With r²SCAN, we obtain for the tetragonal PdRhTi4(101) surface (P4/mmm, tetragonal) (d_slab = 11.6 Å) a density of states within about 0.2 eV of the Fermi level of 0.786 states/eV per atom.

With HSE12, we obtain for trigonal Sn4Pb2S3Se3 (P-3m1, trigonal) a calculated smallest direct gap of 0.159 eV.

In the lab, CeRu2Ge2 (I4/mmm) shows an ordered moment of 1.98 μB (for Ce). With PBEsol+SOC, we obtain for CeRu2Ge2 (I4/mmm) a density of states within about 0.4 eV of the Fermi level of 1.532 states/eV per atom, a largest spin moment on one atom of 0.464 μB and a largest orbital moment on one atom, in size of 0.445 μB.

With HSE06, we obtain for the tetragonal Ni2RuW(100) surface (I-4m2, tetragonal) (d_slab = 7.4 Å) a calculated band gap of 0.00 eV.

Calculations on S substituting for N in Ti3GeN2 (P63/mmc) (1 in 16) with HSE12s yield a density of states within about 0.4 eV of the Fermi level of 0.364 states/eV per atom.

With PBEsol+DMFT, we obtain for a sheet of tetragonal FeMnS2 (P-4m2, tetragonal) (N = 4 layers) a largest lasting moment of a d shell in the paramagnet of 2.680 μB and a largest instantaneous moment of a d shell of 3.157 μB.

Calculations on the (110) surface of Sr3Cu2Ge3 (Cmcm) (7.9 Å film) with r²SCAN yield a surface energy of 0.92 J/m2.

Calculations on B82-AlZr2 (P63/mmc, hexagonal) with LDA yield a density of states within about 0.4 eV of the Fermi level of 0.940 states/eV per atom.